HSE06-D3(BJ)//r2SCAN+rVV10 with a ωB97M-V cluster correction gives the etch step (*GeH)(*Si)2SiF + HF(g) → (*GeH)(*Si)SiF2 + *SiH (HF breaking the Si-Si back bond) on Si0.5Ge0.5(100)-(2×1):H (one H per dimer atom) (initial d(Si–F) = 1.62 Å, d(Si–Si) = 2.35 and 2.36 Å, d(Si–Ge) = 2.46 Å at the reacting Si, 2.36 Å bond cleaved, 1.22 nm² supercell) (remark: r2SCAN+rVV10 missed its lab check on barriers; one random arrangement of the alloy) a ΔE‡ relative to the adsorbed reactants of 1.77 eV, a transition-state energy minus the sum of the isolated reactant energies of 1.41 eV and a backward activation energy E_a,b of 2.39 eV. RPBE gives a single Co adatom on Cu(111) under 1.5% of biaxial compression (remark: the same calculation in r2SCAN+rVV10 missed its lab check on metal adatoms) an adsorption energy relative to the free atom (negative = bound) of -2.351 eV.